DFT results

Calculations on one impact of a neutral 25 eV N atom on reconstructed bare β-Si3N4(0001) (incident along the normal, on a line that passes 1.78 Å from N 0.8 Å below the top and 0.46 Å from Si 1.9 Å below the top, slab at 0 K, at the moment of the greatest force on the projectile) with r²SCAN molecular dynamics (remark: one trajectory, not a mean) yield a force F exerted on the projectile of 77.4 eV/Å, an internuclear distance between the projectile and the closest Si atom of 1.16 Å, a depth of the projectile relative to the highest host atom (positive below, negative above) of 0.87 Å and an instantaneous projectile kinetic energy of 5.55 eV.